hexagonal LaScAl6 (No. 187) by DFT-r2SCAN => mean La Bader volume 22.6 Å^3, mean Sc Bader volume 13.2 Å^3, mean Al Bader volume 20.6 Å^3
orthorhombic Y6CoTe2 (No. 38) by r2SCAN+rVV10 => mean Y Bader volume 21.1 Å^3, mean Co Bader volume 33.6 Å^3, mean Te Bader volume 39.3 Å^3